cubic Fe2VGa (Fm-3m, no. 225), neutral vacancy on the Fe sublattice, Fe-rich
functional: DFT-r2SCAN
unrelaxed E_form: 1.27 eV
variation of the total magnetic moment: 2.2 Bohr magnetons

Hf2N2S (Immm), P on S's site
functional: r²SCAN with HSE06 band edges
zero-phonon line (ZPL) for electron capture at q = 0: 2.41 eV
relaxation energy for electron capture in charge state 0: 0.47 eV
⟨ħω⟩ (e⁻ capture, initial q = 0): 39 meV
lower bound on the electron–phonon coupling strength (Huang–Rhys S) for electron capture at defect charge 0: 12.0
classical electron capture barrier for charge state 0: 2.01 eV
emission peak energy for radiative electron capture in charge state 0: 1.94 eV

monoclinic cesium tin trichloride, (010) surface, SnCl-terminated, with Cl, Cl and 2 Cs beneath
functional: r²SCAN+rVV10
computed surface bandgap E_g: 2.63 eV

hexagonal Zr5Al3 (P63/mcm, no. 193), (0001) surface, terminated by a half layer of Zr, with Zr3Al3 beneath
functional: DFT-r2SCAN
WF: 3.53 eV
experiment: Zr5Al3 (phase not stated): work function 3 eV (1550 K, approximate)